Computed values

* sodium plutonium sulfide NaPuS2 (R-3m): r2SCAN shifted to the HSE06 gap zero-frequency electronic refractive index 2.31, electronic dielectric constant 5.34, index of refraction at 589 nm 2.55, long-wavelength refractive-index anisotropy 0.324, birefringence Δn at 589 nm 0.557, direct-transition absorption onset at α = 1 × 10⁴ cm⁻¹ 2.34 eV
* cesium strontium cadmium fluoride Cs3SrCd2F9 (P-3m1): r2SCAN shifted to the HSE06 gap zero-frequency electronic refractive index 1.53, electronic dielectric constant 2.35, index of refraction at 589 nm 1.54, long-wavelength refractive-index anisotropy 0.000, birefringence Δn at 589 nm 0.000, V-number 78
* Li3Ge2Cl7 (Cmc2_1): r2SCAN shifted to the HSE06 gap zero-frequency electronic refractive index 1.93, electronic dielectric constant 3.73, index of refraction at 589 nm 1.99, long-wavelength refractive-index anisotropy 0.008, birefringence Δn at 589 nm 0.009, V-number 21
* C16H16F3NO4 (P-1): r2SCAN+rVV10 shifted to the HSE06 gap zero-frequency electronic refractive index 1.69, electronic dielectric constant 2.87, index of refraction at 589 nm 1.73, long-wavelength refractive-index anisotropy 0.240, birefringence Δn at 589 nm 0.279, V-number 24
* Tl3TeO3F3 (R3m): r2SCAN shifted to the HSE06 gap zero-frequency electronic refractive index 1.94, electronic dielectric constant 3.77, index of refraction at 589 nm 2.00, long-wavelength refractive-index anisotropy 0.032, birefringence Δn at 589 nm 0.033, V-number 20
* Mn(C4H4N2)2(SeCN)2 (C2/m): r2SCAN+rVV10 shifted to the HSE06 gap zero-frequency electronic refractive index 1.87, electronic dielectric constant 3.50, index of refraction at 589 nm 1.95, long-wavelength refractive-index anisotropy 0.510, birefringence Δn at 589 nm 0.614, direct-transition absorption onset at α = 1 × 10⁴ cm⁻¹ 2.52 eV
* sodium cadmium indium chloride NaCdInCl6 (P-31c): r2SCAN+rVV10 shifted to the HSE06 gap zero-frequency electronic refractive index 1.78, electronic dielectric constant 3.16, index of refraction at 589 nm 1.81, long-wavelength refractive-index anisotropy 0.017, birefringence Δn at 589 nm 0.018, V-number 37
* Tl2CuHgBr6 (C2/m): r2SCAN+rVV10 shifted to the HSE06 gap zero-frequency electronic refractive index 2.24, electronic dielectric constant 5.02, index of refraction at 589 nm 1.75, long-wavelength refractive-index anisotropy 0.126, birefringence Δn at 589 nm 1.217, direct-transition absorption onset at α = 1 × 10⁴ cm⁻¹ 1.91 eV
* rubidium aluminum chloride RbAlCl4 (Pnma): r2SCAN+rVV10 shifted to the HSE06 gap zero-frequency electronic refractive index 1.61, electronic dielectric constant 2.58, index of refraction at 589 nm 1.62, long-wavelength refractive-index anisotropy 0.008, birefringence Δn at 589 nm 0.008, V-number 53
* barium silver copper selenide BaAgCuSe2 (Cmme): r2SCAN+rVV10 shifted to the HSE06 gap zero-frequency electronic refractive index 2.68, electronic dielectric constant 7.16, index of refraction at 589 nm 2.99, long-wavelength refractive-index anisotropy 0.225, birefringence Δn at 589 nm 0.443, direct-transition absorption onset at α = 1 × 10⁴ cm⁻¹ 2.30 eV
* barium praseodymium indium selenide Ba2PrInSe5 (Cmc2_1): r2SCAN+rVV10 shifted to the HSE06 gap zero-frequency electronic refractive index 2.50, electronic dielectric constant 6.23, index of refraction at 589 nm 2.77, long-wavelength refractive-index anisotropy 0.073, birefringence Δn at 589 nm 0.167, direct-transition absorption onset at α = 1 × 10⁴ cm⁻¹ 2.06 eV
* Cu4Ge3SiO12 (Pmm2): r2SCAN+rVV10 shifted to the HSE06 gap zero-frequency electronic refractive index 1.84, electronic dielectric constant 3.40, index of refraction at 589 nm 1.88, long-wavelength refractive-index anisotropy 0.136, birefringence Δn at 589 nm 0.154, V-number 29
* cadmium indium iodide CdIn4I6 (P4/mnc): r2SCAN+rVV10 shifted to the HSE06 gap zero-frequency electronic refractive index 2.75, electronic dielectric constant 7.56, index of refraction at 589 nm 3.20, long-wavelength refractive-index anisotropy 0.046, birefringence Δn at 589 nm 0.176, direct-transition absorption onset at α = 1 × 10⁴ cm⁻¹ 2.17 eV
* LuSeAt (Pmmn): r2SCAN+rVV10 shifted to the HSE06 gap zero-frequency electronic refractive index 2.38, electronic dielectric constant 5.69, index of refraction at 589 nm 2.55, long-wavelength refractive-index anisotropy 0.115, birefringence Δn at 589 nm 0.165, direct-transition absorption onset at α = 1 × 10⁴ cm⁻¹ 3.32 eV
* NaCaAlH6 (F-43m): r2SCAN shifted to the HSE06 gap zero-frequency electronic refractive index 1.92, electronic dielectric constant 3.70, index of refraction at 589 nm 1.98, V-number 21, direct-transition absorption onset at α = 1 × 10⁴ cm⁻¹ 4.43 eV, calculated excess of the optical onset over the energy gap 1.22 eV
* ScSeS (C2/m): r2SCAN shifted to the HSE06 gap zero-frequency electronic refractive index 2.80, electronic dielectric constant 7.83, index of refraction at 589 nm 3.41, long-wavelength refractive-index anisotropy 0.414, birefringence Δn at 589 nm 0.888, direct-transition absorption onset at α = 1 × 10⁴ cm⁻¹ 1.93 eV